Computed values

formula, space group, system, theory, remark, electron effective mass [electron masses], expt.
MgCd₃S₂Se₂, R3m, -, PBEsol+D3(BJ), -, 0.12, -
Pb₄SnSe₃Te₂, I4mm, -, MS2, -, 0.34, -
C₆H₁₄O₅, C2, at 3 GPa, rVV10, doubtful, 3.29, -
BaSrYFeO₆, F4̄3m, -, DFT (PBEsol), doubtful: the gap is so narrow that the bands may be inverted, 0.76, -
Na2TlNbO4, I-42m, -, optB86b-vdW, -, 0.67, -
Cs2TeCl4Br2, I4/mmm, -, DFT (LDA), -, 0.42, -
potassium hexafluoroaluminate (K₃AlF₆), I4/m, -, DFT (PBEsol), -, 0.55, -
KFeF₆, R3̄, on the lattice of KOsF6, hybrid DFT (HSE06), doubtful, 3.44, -
CsLaOTe, R3m, -, DFT (PBEsol), -, 0.59, -
CsScSe₂, C2/c, -, DFT (LDA), -, 1.51, -
BaMgAg2As2O8, P-3, on the lattice of BaMgAg2V2O8, TM, -, 0.34, -
beta-aluminium titanate, -, -2.4% biaxial strain in the (001) plane, DFT (PBEsol), -, 2.18, -
TlVF₈, Amm2, +1% uniaxial strain along [001], rSCAN, -, 0.59, -
Mg4CdHgS6, P2/m, -, SCAN, -, 0.29, -
C₇H₆ClNO₂, P1̄, -, DFT (r2SCAN), doubtful, 4.61, -
C₄H₂₀Cl₆Ir₂O₆, P1̄, -, r²SCAN+D3(BJ), doubtful, 3.99, -
Ba2Ca2PBiS, I4mm, -, rSCAN, -, 0.24, -
Ga₂B₂N₃P, R3m, -, DFT (PBEsol), doubtful, 0.40, -
K₃Ag₂AuAs₂, C2/m, -1.2% biaxial strain in the (001) plane, DFT (PBEsol), -, 0.19, -
Mg₂Cd₂SSe₂Te, Amm2, -, DFT (PBEsol), -, 0.14, -
Cs3BiO4, Imm2, -, DFT (PBEsol), -, 0.55, -
Ca₂NiPtO₆, P3̄m1, -, DFT (r2SCAN), -, 1.12, -
ferroelectric LiTaO3, R3c, +3.38% shear strain between [0001] and [11-20], DFT (r2SCAN), -, 0.94, -
In₂Se₅, Cc, -1% uniaxial strain along [100], r²SCAN+D3(BJ), -, 0.32, -
MgCdSTe, R3m, -, DFT (PBEsol), -, 0.13, -
rock-salt calcia, Fm3̄m, -3.6% biaxial strain in the (110) plane, DFT (r2SCAN), -, 0.55, "unstrained CaO (phase not stated): electron mass 0.5 m_e (700 K, Hall mobility)"
MgPb4SSe4, I4/m, -1% biaxial strain in the (001) plane, GLLB-SC, -, 0.23, -
cubic perovskite barium titanium oxide, -, "-2.4% biaxial strain in the (001) plane, other dimensions held", DFT (r2SCAN), -, 0.61, "unstrained BaTiO3 (phase not stated): electron mass 10 m_e (smallest effective mass, slightly oxygen-deficient)"
SrPS₄, P1̄, -, TASK, doubtful, 1.90, -
PN₂Br₅, P1, -, r²SCAN+D4, -, 1.36, -
GaAlSe₃, Cmc2₁, -, r²SCAN+D4, -, 0.39, -
In₄GaSb₅, I4̄, -, HISS, -, 0.04, -